Calculated properties

reaction Ir(EtCp)(cod)* → Ir(EtCp)* + cod* on Ir(111) precovered with 5.0 O per nm², 1.61 nm² cell, cod: 1,5-cyclooctadiene | r2SCAN+rVV10//rev-vdW-DF2 (remark: the same calculation in rev-vdW-DF2 missed its lab check on clean surfaces' barriers; the barrier may be too high, as the path starts above the reactants' lowest state; DFT didn't follow the whole path) | activation energy (E$_a$) relative to the adsorbed reactant state 1.65 eV
surface reaction Al(N(CH$_3$)$_2$)Br$_2$(ads) → Al(N(CH$_3$)$_2$)Br(ads) + Br(ads) on Al$_3$Sc(111) with Al/Sc termination | optB88-vdW//rev-vdW-DF2 (remark: the same calculation in rev-vdW-DF2 missed its lab check) | activation energy (E$_a$) relative to the adsorbed reactant state 0.08 eV | transition-state level on the energy profile, with the gas-phase reactant as zero -2.07 eV
the reaction CH3CH* → CH3C* + H* on Ru(10-15) | r2SCAN+rVV10//rev-vdW-DF2 (remark: the same calculation in rev-vdW-DF2 missed its lab check) | activation energy (E$_a$) relative to the adsorbed reactant state 0.26 eV
the reaction CH3N* → CH2N* + H* on Ni/Si-terminated NiSi(111) | optB88-vdW//rev-vdW-DF2 (remark: the same calculation in rev-vdW-DF2 missed its lab check) | activation energy (E$_a$) relative to the adsorbed reactant state 1.04 eV
reaction Ni(CH2CHCH2)(Cp)* → Ni(cyclo[CCHCHCHCH])(CH2CHCH2)* + H* on Al/Ni-terminated NiAl(110) precovered with 0.6 Ni(Cp) per nm², in-plane cell area 1.64 nm² | RPBE//rev-vdW-DF2 (remark: DFT didn't follow the whole path; the reactant is unbound in this method, so this means little) | activation energy (E$_a$) relative to the adsorbed reactant state 1.25 eV
CH$_3$NH$_2$* → CH$_3$NH* + H* on N/Ti-terminated TiN(100) | RPBE//rev-vdW-DF2 | activation energy (E$_a$) relative to the adsorbed reactant state 1.14 eV | transition-state level on the energy profile, with the gas-phase reactant as zero 0.78 eV
reaction AlH(N(CH3)2)2* → AlH(N(CH3)2)* + N(CH3)2* on Al/Co-terminated CoAl(110) | rev-vdW-DF2 (remark: this method missed its lab check) | activation energy (E$_a$) relative to the adsorbed reactant state 0.69 eV | transition-state level on the energy profile, with the gas-phase reactant as zero -2.61 eV
CH$_2$CCCHCHCHCO* → CH$_2$CCCHCHCH* + CO* on Rh(211) | optB88-vdW//rev-vdW-DF2 (remark: the same calculation in rev-vdW-DF2 missed its lab check) | activation energy (E$_a$) relative to the adsorbed reactant state 0.53 eV
reaction NiCp2* → Ni(Cp)* + (Cp)* on Si-terminated NiSi2(111) | optB88-vdW//rev-vdW-DF2 (remark: the same calculation in rev-vdW-DF2 missed its lab check; DFT didn't follow the whole path) | activation energy (E$_a$) relative to the adsorbed reactant state 0.55 eV | transition-state level on the energy profile, with the gas-phase reactant as zero -0.70 eV
the reaction CH3N(CH2)CH2CH(CH3)O* → CH3N(CH)CH2CH(CH3)O* + H* on Ni(111) | r2SCAN+rVV10//rev-vdW-DF2 (remark: the same calculation in rev-vdW-DF2 missed its lab check) | activation energy (E$_a$) relative to the adsorbed reactant state 0.60 eV
CF$_3$C(O)$_2$CHC(O)O* → CF$_3$C(O)O* + CHC(O)O* on Cu(111) | rev-vdW-DF2 (remark: this method missed its lab check) | activation energy (E$_a$) relative to the adsorbed reactant state 0.68 eV
reaction Ru(dmbd)* → Ru(CH3C(CH2)C(CH2)CH2)* + H* on Ru/Si-terminated CsCl-type RuSi(110), dmbd: 2,3-dimethylbutadiene | optB88-vdW//rev-vdW-DF2 (remark: the same calculation in rev-vdW-DF2 missed its lab check; the barrier may be too low, as DFT didn't follow the whole path) | activation energy (E$_a$) relative to the adsorbed reactant state 1.15 eV
Br atom transfer from adsorbed SiBrN(CH$_3$)$_2$ to the Si-terminated Mo$_3$Si(110) surface, leaving SiN(CH$_3$)$_2$* | optB88-vdW//rev-vdW-DF2 (remark: the same calculation in rev-vdW-DF2 missed its lab check) | activation energy (E$_a$) relative to the adsorbed reactant state 0.42 eV
MoF$_5$(ads) → MoF$_4$(ads) + F(ads) on Si-terminated tetragonal MoSi$_2$(112) | RPBE//rev-vdW-DF2 (remark: further bonds break past the saddle) | activation energy (E$_a$) relative to the adsorbed reactant state 0.19 eV | transition-state level on the energy profile, with the gas-phase reactant as zero -1.54 eV
W(C$_2$H$_4$)(ads) → W(ads) + C$_2$H$_4$(ads) on W(110) | optB88-vdW//rev-vdW-DF2 (remark: the same calculation in rev-vdW-DF2 missed its lab check) | activation energy (E$_a$) relative to the adsorbed reactant state 0.34 eV
reaction RuO4* → RuO3* + O* on Al-terminated RuAl(100) precovered with 6.5 CH3 per nm², in-plane cell area 1.07 nm² | RPBE//rev-vdW-DF2 (remark: the surface itself rearranges; the layer rearranges into a higher form than its reference, and a lower one may exist; the barrier may be too high, as the path starts above the reactants' lowest state; the saddle has no imaginary mode on a rigid slab) | activation energy (E$_a$) relative to the adsorbed reactant state 0.95 eV